Computed values

[mBJ] HfN₂OZr [I4mm, #107], uniaxial [110] strain of +1.5%: calculated smallest direct gap = 2.819 eV
[MACE-MPA-0 (machine-learned potential)] CuZnZr₄ [P4/mmm, #123]: lowest optical phonon at the zone centre (negative if imaginary) = 80.33 cm⁻¹